Computed values

With hybrid DFT (HSE06), we obtain for the (10$\bar{1}$0) facet of Pb2 S3 Se1 Sn2 (R$\bar{3}$m) (4.8 Å film) an electron affinity of 3.95 eV.

With LAK, we obtain for the (100) facet of rubidium strontium antimonide (RbSrSb) (P4/nmm) (14.0 Å film) an electron affinity of 2.36 eV.

Calculations on an ultrathin sheet of Hf5 S6 Se4 (C2/m) (1 layer) with HISS yield an electron affinity of 4.85 eV.

With DFT (r2SCAN), we obtain for the (010) facet of F1 Fr1 O2 Se1 (P2$_1$/m) (9.9 Å film) an electron affinity of 2.95 eV.

With hybrid DFT (HSE06), we obtain for the (001) facet of intermetallic BaCaPb (Pnma) (9.6 Å film) an electron affinity of 2.11 eV.

Calculations on the (11$\bar{2}$0) facet of potassium rhodium selenide (KRhSe$_2$) (P$\bar{3}$m1) (9.6 Å film) with r2SCAN+rVV10 yield an electron affinity of 3.46 eV.

Calculations on the (001) surface of TlI3 (Pnma) (14.4 Å film) with HSE12 yield an electron affinity of 4.03 eV.

Calculations on the (11$\bar{2}$0) facet of cesium lithium titanium fluoride (CsLiTiF$_6$) (P312) (10.6 Å film) with hybrid DFT (HSE06) yield an electron affinity of 3.59 eV.